Compound; Symmetry; Method; Result
tetragonal ZnMnF₄; I4₁md; r²SCAN+U+rVV10; "maximum altermagnetic splitting ΔE_max 0.24 eV; average AM spin splitting 0.065 eV; E(lowest non-altermagnetic order) − E(lowest altermagnetic order) 4.2 meV per magnetic atom"
MnFeO3(OH); P21; r²SCAN+U; "maximum altermagnetic splitting ΔE_max 0.42 eV; average AM spin splitting 0.091 eV; E(lowest non-altermagnetic order) − E(lowest altermagnetic order) 13.3 meV per magnetic atom"
tetragonal NaV₂F₅; I4mm; r²SCAN+U; "maximum altermagnetic splitting ΔE_max 0.62 eV; average AM spin splitting 0.153 eV; E(lowest non-altermagnetic order) − E(lowest altermagnetic order) 0.0 meV per magnetic atom"
tetragonal CoMnF₄; I4₁md; r²SCAN+U+rVV10; "maximum altermagnetic splitting ΔE_max 0.17 eV; average AM spin splitting 0.042 eV; E(lowest non-altermagnetic order) − E(lowest altermagnetic order) 7.3 meV per magnetic atom"
monoclinic CsCu₂F₅; C2/c; DFT (r2SCAN); "maximum altermagnetic splitting ΔE_max 0.23 eV; average AM spin splitting 0.049 eV; E(lowest non-altermagnetic order) − E(lowest altermagnetic order) 5.8 meV per magnetic atom"
spherocobaltite (CoCO₃); -; DFT (r2SCAN); "maximum altermagnetic splitting ΔE_max 0.13 eV; E(lowest non-altermagnetic order) − E(lowest altermagnetic order) 4.5 meV per magnetic atom"
Ni2FeCl6; P42/mnm; r²SCAN+U; "maximum altermagnetic splitting ΔE_max 0.36 eV; average AM spin splitting 0.060 eV; E(lowest non-altermagnetic order) − E(lowest altermagnetic order) 17.7 meV per magnetic atom"
Mn2InO4; Imma; r²SCAN+rVV10; "maximum altermagnetic splitting ΔE_max 0.33 eV; average AM spin splitting 0.046 eV; E(lowest non-altermagnetic order) − E(lowest altermagnetic order) 6.0 meV per magnetic atom"
Fe2VF6; P42/mnm; r²SCAN+U; "maximum altermagnetic splitting ΔE_max 0.07 eV; average AM spin splitting 0.014 eV; E(lowest non-altermagnetic order) − E(lowest altermagnetic order) 6.4 meV per magnetic atom"
Cu3(OH)2F4; P21/c; DFT (r2SCAN); "maximum altermagnetic splitting ΔE_max 0.17 eV; average AM spin splitting 0.038 eV; E(lowest non-altermagnetic order) − E(lowest altermagnetic order) 2.9 meV per magnetic atom"
tetragonal Sr₄Cu₃ScO₈; P4/mnc; DFT (r2SCAN); "maximum altermagnetic splitting ΔE_max 0.28 eV; average AM spin splitting 0.066 eV; E(lowest non-altermagnetic order) − E(lowest altermagnetic order) -1.1 meV per magnetic atom"
orthorhombic MgSc₂Cl₆; Fdd2; DFT (r2SCAN); "maximum altermagnetic splitting ΔE_max 0.25 eV; average AM spin splitting 0.089 eV; E(lowest non-altermagnetic order) − E(lowest altermagnetic order) 1.9 meV per magnetic atom"